Crystal; Symmetry; System; Functional; Remark; Result
MgO; Fm-3m; Sc on Mg's site next to interstitial H, charge +1, spin 1/2, about C3v symmetry; r2SCAN on HSE06 geometries; this charge is never the stable one; "total spin population on the H atoms 0.44 electrons; total spin population on the Mg atoms 0.02 electrons; total spin population on the O atoms 0.49 electrons; total spin population on the Sc atoms 0.05 electrons"
HfZrO4; Pc, monoclinic; defect pair of the H interstitial and La on the Zr site (H_{i}–La_{Zr}), ferroelectric orthorhombic phase with alternating (001) planes of Hf and Zr, q = +1, S = 1/2, near-C1 symmetry; DD-PBE0 on HSE06 geometries; a lower, rearranged state exists; "total spin population on the H atoms 0.00 electrons; total spin population on the Hf atoms 0.00 electrons; total spin population on the La atoms 0.03 electrons; total spin population on the O atoms 0.99 electrons; total spin population on the Zr atoms -0.02 electrons"